Crystal & Symmetry & Functional & Result \\
\hline
PrOs4B4 & P42/n & r²SCAN & DOS at the Fermi level (SOC included) 0.67 per eV per atom \\
Hf$_{4}$VSn$_{3}$ & I4/mcm & r²SCAN & DOS at the Fermi level (SOC included) 0.53 per eV per atom \\
MoNi$_{4}$Pt$_{3}$ & Immm & r²SCAN & DOS at the Fermi level (SOC included) 1.25 per eV per atom \\
La$_{3}$Au$_{2}$Zn & Cmmm & r²SCAN & DOS at the Fermi level (SOC included) 0.68 per eV per atom \\
Sc$_{2}$IrGa$_{3}$ & Fmmm & r²SCAN & DOS at the Fermi level (SOC included) 0.41 per eV per atom \\
Sr4Pt2Al3 & C2/m & r²SCAN & DOS at the Fermi level (SOC included) 0.41 per eV per atom \\
ordered ScHf$_{0.75}$Zr$_{0.25}$N$_{2}$ & R-3m & r²SCAN & DOS at the Fermi level (SOC included) 0.23 per eV per atom; cohesive energy with SOC 6.98 eV/atom \\
Mg$_{4}$GaSn$_{2}$ & I4/mmm & r²SCAN & DOS at the Fermi level (SOC included) 0.25 per eV per atom \\